Task: estimate the PBEsol+DMFT result for barium titanium aluminum oxide (BaTi2AlO6) in Cm (-2% uniaxial strain parallel to [001]).
Answer: maximum long-time d-shell magnetic moment in the paramagnetic phase 0.984 μ_B and maximum equal-time d-shell moment 1.389 μ_B